DFT results

According to r²SCAN molecular dynamics, the recoil ejection of F from the surface of initially bare W(110), then modified (added F: 4.7 per nm²) (kick along the outward normal to the F atom, which has 2 F-W bonds to the surface and is outermost, 0.85 nm² cell at 0 K) (remark: not checked against measurements; may be off, as the trajectory didn't conserve energy well) has an estimated outward kinetic energy of the ejected F atom after a recoil of 5.708 eV of 0.19 eV.
At the r²SCAN molecular dynamics level, the recoil ejection of F from the surface of initially clean TiN(100) surface with F added to a coverage of 16.8 × 10¹⁴ cm⁻² (momentum imparted along the outward normal to the topmost atom, F, held to the surface by 1 F-Ti bond, 0.71 nm² surface cell at 0 K) (remark: not checked against measurements; the fragment may still share charge with the slab where its flight was stopped) shows an estimated outward kinetic energy of the ejected F atom after a recoil of 6.123 eV of 0.41 eV.